Mg<sub>3</sub>Zn<sub>2</sub>O<sub>5</sub> (space group I4/mmm, No. 139), at 20 GPa / vdW-DF-cx / direction-averaged hole mass m<sub>h</sub> (harmonic mean): 0.816 m₀
InGa<sub>2</sub>N<sub>3</sub> (space group I-4m2, No. 119) / r²SCAN / direction-averaged hole mass m<sub>h</sub> (harmonic mean): 0.262 m₀
kappa-Al<sub>2</sub>O<sub>3</sub> / r2SCAN+D3(BJ)-ATM (remark: doubtful) / direction-averaged hole mass m<sub>h</sub> (harmonic mean): 4.933 m₀
Sc<sub>4</sub>O<sub>4</sub>TeSe (space group Cmmm, No. 65) / GGA-PBEsol (remark: doubtful) / direction-averaged hole mass m<sub>h</sub> (harmonic mean): 0.453 m₀
MgVAsO<sub>6</sub> (space group Cm, No. 8) / GGA-PBEsol (remark: doubtful) / direction-averaged hole mass m<sub>h</sub> (harmonic mean): 5.297 m₀
In6TeSe2S3 (space group Cm), -3.6% uniaxial strain along [100], other dimensions held / DFT-LDA / direction-averaged hole mass m<sub>h</sub> (harmonic mean): 0.133 m₀
InAlBN<sub>3</sub> (space group P3m1, No. 156) / WC / direction-averaged hole mass m<sub>h</sub> (harmonic mean): 0.535 m₀
LaLuAl<sub>2</sub>O<sub>6</sub> (space group P4/mmm, No. 123), at 4.5 GPa / GGA-PBEsol / direction-averaged hole mass m<sub>h</sub> (harmonic mean): 1.314 m₀
LuTaO<sub>4</sub> (space group Pmn2<sub>1</sub>, No. 31) / r²SCAN (remark: doubtful) / direction-averaged hole mass m<sub>h</sub> (harmonic mean): 2.913 m₀
PbGeTi<sub>2</sub>O<sub>6</sub> (space group P4/mmm, No. 123), at 10 GPa / GGA-PBEsol / direction-averaged hole mass m<sub>h</sub> (harmonic mean): 0.388 m₀
InScN<sub>2</sub> (space group R3m, No. 160) / r²SCAN / direction-averaged hole mass m<sub>h</sub> (harmonic mean): 0.931 m₀
MgHfTa<sub>2</sub>O<sub>8</sub> (space group P2, No. 3) / GGA-PBE / direction-averaged hole mass m<sub>h</sub> (harmonic mean): 2.268 m₀
KLiHI (space group P4mm, No. 99), +3% biaxial strain in the (100) plane / GGA-PBE (remark: doubtful) / direction-averaged hole mass m<sub>h</sub> (harmonic mean): 0.709 m₀
TaSbO<sub>5</sub> (space group Pm, No. 6) / GGA-PBE (remark: doubtful) / direction-averaged hole mass m<sub>h</sub> (harmonic mean): 2.543 m₀
W<sub>3</sub>MoSe<sub>8</sub> (space group Imm2, No. 44), +0.5% biaxial strain in the (001) plane / GFN1-xTB (tight binding) / direction-averaged hole mass m<sub>h</sub> (harmonic mean): 1.155 m₀
PbTiO<sub>3</sub> (space group Pm-3m, No. 221), on the lattice of PbZrO3 / GGA-PBE (remark: doubtful) / direction-averaged hole mass m<sub>h</sub> (harmonic mean): 1.791 m₀